Calculated properties

Task: estimate the r²SCAN+rVV10 with HSE06 band edges result for Se_P in ZB InP (chemical potentials referenced to the elemental phases) (remark: not checked against measurements).
Answer: formation energy with Fermi level in mid gap -0.69 eV and most stable charge with Fermi level in mid gap 1 e

Q: What does rev-vdW-DF2 with HSE06 band edges give for Er_Hf in monoclinic HfO2 (chemical potentials referenced to the elemental phases) (remark: the guest's 4f shell is frozen; not checked against measurements)?
A: The formation energy with Fermi level in mid gap is 0.87 eV and the most stable charge with Fermi level in mid gap is -1 e.

Task: estimate the rev-vdW-DF2 with HSE06 band edges result for interstitial Li in ZrSiO4 in I41/amd (with the pure elements as reservoirs) (remark: a lower state may be missing; not checked against measurements).
Answer: formation energy with Fermi level in mid gap -1.24 eV and most stable charge with Fermi level in mid gap 1 e

Task: estimate the rev-vdW-DF2 with HSE06 band edges result for interstitial Zn in 2H-WSe2 in P63/mmc (with the pure elements as reservoirs) (remark: a lower state may be missing; not checked against measurements).
Answer: formation energy with Fermi level in mid gap 1.91 eV and most stable charge with Fermi level in mid gap 0.00 e

Q: What does r²SCAN+rVV10 with HSE06 band edges give for Sb on Se's site in monoclinic As2Se3 in P21/c (on the 4e site with 2 As neighbours at a mean 2.45 Å, with the pure elements as reservoirs) (remark: not checked against measurements)?
A: The formation energy with Fermi level in mid gap is 1.12 eV and the most stable charge with Fermi level in mid gap is 0.00 e.

Task: estimate the DFT-HSE06 result for Zn on Al's site in zinc-blende AlP in F-43m (with the pure elements as reservoirs) (remark: not checked against measurements).
Answer: formation energy with Fermi level in mid gap 1.28 eV, most stable charge with Fermi level in mid gap -1 e, formation energy with Fermi level at valence band top (charge 0) 2.00 eV and formation energy with Fermi level at valence band top (charge -1) 2.42 eV

Task: estimate the DFT-HSE06 result for interstitial Li in zinc-blende AlAs in F-43m (with the pure elements as reservoirs) (remark: a lower state may be missing; not checked against measurements).
Answer: formation energy with Fermi level in mid gap -0.47 eV, most stable charge with Fermi level in mid gap 1 e and formation energy with Fermi level at valence band top (charge +1) -1.52 eV

Task: estimate the r²SCAN with HSE06 band edges result for B on N's site in β-Si3N4 in P63/m (on the 2c site with 3 Si neighbours at a mean 1.73 Å, with the pure elements as reservoirs) (remark: not checked against measurements).
Answer: formation energy with Fermi level in mid gap 4.68 eV and most stable charge with Fermi level in mid gap 0.00 e